DFT results

Crystal, Space group, Case, Theory, Remark, Result
PdCo₂Fe, P4mm, -, r2SCAN meta-GGA, -, average DOS within approximately ±0.2 eV of the Fermi level 0.755 states/eV per atom; Fermi velocity averaged over the Fermi surface 3.517 10⁵ m/s; spin polarization around the Fermi energy -67.35 %; largest atomic spin magnetic moment 3.281 Bohr magnetons
Ti4VCN4, Immm, +0.8% biaxial strain in the (001) plane, GGA-PBEsol, -, "average DOS within approximately ±0.2 eV of the Fermi level 0.466 states/eV per atom; E_strained − E_unstrained 2.296 meV atom⁻¹; average in-plane normal stress (+ tensile, − compressive) 4.953 GPa"
Te, Pm-3m, +1% biaxial strain in the (001) plane, rSCAN, -, "average DOS within approximately ±0.2 eV of the Fermi level 0.552 states/eV per atom; Fermi velocity averaged over the Fermi surface 15.74 10⁵ m/s; average in-plane normal stress (+ tensile, − compressive) 1.051 GPa"
PtVTe₄, P2/m, -, r²SCAN+rVV10, -, average DOS within approximately ±0.2 eV of the Fermi level 0.425 states/eV per atom; spin polarization around the Fermi energy 24.59 %; largest atomic spin magnetic moment 1.870 Bohr magnetons
CuAl, Pm-3m, -, optB88-vdW, -, average DOS within approximately ±0.2 eV of the Fermi level 0.343 states/eV per atom; Fermi velocity averaged over the Fermi surface 9.329 10⁵ m/s
ZnPtZr₄, C2/m, +2% biaxial strain in the (001) plane, PW91, -, "average DOS within approximately ±0.2 eV of the Fermi level 0.766 states/eV per atom; E_strained − E_unstrained 10.22 meV atom⁻¹; average in-plane normal stress (+ tensile, − compressive) 3.808 GPa"
Pd4Se, P-421c, -1% biaxial strain in the (001) plane, GGA-PBEsol, -, "average DOS within approximately ±0.2 eV of the Fermi level 0.450 states/eV per atom; E_strained − E_unstrained 1.495 meV atom⁻¹; average in-plane normal stress (+ tensile, − compressive) -1.415 GPa"
SnInAg₂, Cmmm, -2% biaxial strain in the (010) plane, r2SCAN meta-GGA, doubtful, average DOS within approximately ±0.2 eV of the Fermi level 0.262 states/eV per atom; Fermi velocity averaged over the Fermi surface 11.88 10⁵ m/s; E_strained − E_unstrained 6.451 meV atom⁻¹